Within r2SCAN+rVV10, Rb3Al2As3 in No. 11 is found to have a density of states effective mass for electrons of 0.32 mₑ, a NC (300 K) of 4.5e+18 per cm³, a spacing of the two lowest CBs of 0.15 eV, a hole effective mass mh* of 1.4 mₑ, an effective hole mass for density of states calculations of 2.3 mₑ and a NV (300 K) of 8.9e+19 per cm³.